Simulation summary

NaFeAlH6 [P312], +1.5% biaxial strain in the (0001) plane / WC / m_e*: 1.14 mₑ
PdCuSn₄ intermetallic [P4/mmm], +1.5% uniaxial strain along [001], other dimensions held / PET-OMat-S (machine-learned potential) / E(ε) − E(0): 1.355 meV atom⁻¹ / σ (uniaxial, tension positive): 1.228 GPa
mercury molybdenum oxide HgMoO₄ [P2/c] / rMGGAC / orientationally averaged effective hole mass (harmonic average): 1.097 mₑ / median optical transition energy: 5.524 eV
Cr2Se2ClI [Pmm2], +3% biaxial strain in the (001) plane / rev-vdW-DF2 / magnetization M: 1.00 μB per atom
zinc titanium nitride ZnTiN₂ [I-42d] / MACE-MPA-0 (machine-learned potential) / elastic modulus C44: 88.31 GPa / ν_VRH: 0.335 / polycrystalline longitudinal elastic wave velocity v_l: 6.858 km s⁻¹ / speed of sound (shear waves, polycrystal): 3.414 km s⁻¹ / elastic-constant Debye temperature T_D: 494.0 K
NO₂ [P-1], at 4.5 GPa / rVV10 / calculated minimum direct energy gap: 1.930 eV
C₁₀H₁₀AgN₂S₈ [P-1] / HSE06+D3(BJ) / E_form: 0.02 eV/atom
cesium bismuth oxide Cs₃BiO₄ [Imm2] / AM05 (remark: doubtful: it includes the strain energy of another functional's geometry) / E_form: -1.27 eV/atom
Rb2AgTlF6 [C2/m] / GLLB-SC / calculated minimum direct energy gap: 3.206 eV
YGaI2Cl2 [P-1] / r2SCAN+rVV10 / longest center-to-vertex distance in the Ga coordination polyhedron: 3.272 angstrom
La₄SiGeBr₄ [P2/m], +1.2% shear strain between [100] and [010] / rev-vdW-DF2 (remark: doubtful) / m_e*: 0.33 mₑ
TiAu₄ intermetallic [C2/m] / WC (remark: doubtful: it includes the strain energy of another functional's geometry) / total-energy difference E − E_I4/m: 56.17 meV atom⁻¹